Compound & Symmetry & System & Functional & Remark & Result \\
\hline
LuTlCs$_2$F$_6$ & Fm-3m & - & PBE & - & mass per unit volume 5.45 g cm⁻³; ΔE vs. competing phases -22 meV atom⁻¹; atomisation energy per atom 4.54 eV/atom \\
Pd$_3$NpSi$_2$ & Imma & - & PBE & - & mass per unit volume 9.92 g cm⁻³; ΔE vs. competing phases 95 meV atom⁻¹; atomisation energy per atom 4.76 eV/atom; total density of states (TDOS) at E$_F$ 1.13 per eV per atom \\
TaNaN$_2$ & R-3m & - & HSE06 with spin-orbit coupling & - & E$_g$,dir − E$_g$ (HSE06+SOC) 0.62 eV; E$_g$(HSE06) − E$_g$(HSE06+SOC) 0.07 eV \\
IrO2F2 & Fdd2 & - & r2SCAN & the magnetic order is undecided & magnetic moment per atom 0.0 Bohr magnetons per atom \\
MnTa & Pm-3m & j: 1.0, double counting: fixed, kelvin: 600 & PBEsol+DMFT at 600 K with J = 1 eV and a fixed double counting, paramagnetic & - & paramagnetic DMFT band gap 0.0 eV; ratio of the DMFT effective mass to the band mass 1.2; Sommerfeld coefficient γ per formula unit from DMFT 1.6 mJ/(mol K²); maximum persistent local moment μ$_{loc}$ (one Cartesian component, paramagnetic DMFT) 0.1 μ_B; maximum root-mean-square z component of the instantaneous local moment in DMFT 1.91 μ_B \\
orthorhombic RbKAu₂Te₂ & Pmma, #51 & - & r²SCAN+rVV10 & - & calculated energy band gap 1.1 eV \\
BaNa$_2$S$_2$ & P-3m1 & - & r2SCAN & - & ΔH$_f$ -1.7 eV/atom \\
SrGeF$_6$ & R-3m & - & HSE06 & - & magnetic moment per atom 0.0 Bohr magnetons per atom \\